{"formula": "C7H4BClF3KO", "sg": "P21/c", "xc": "r²SCAN+rVV10", "elastic constant (C46) [GPa]": 1.3}